DFT results

ScAg2F5 [Immm] by HSE06 => calculated VBM–CBM gap 3.49 eV
Al8Zr3Y [P3m1] by PET-OMat-S (machine-learned potential) => isotropic shear modulus μ (Hill approximation) 78.08 GPa, Hill-averaged Young's modulus 186.5 GPa, c11 214.4 GPa, c12 44.74 GPa, c13 53.23 GPa, c33 184.2 GPa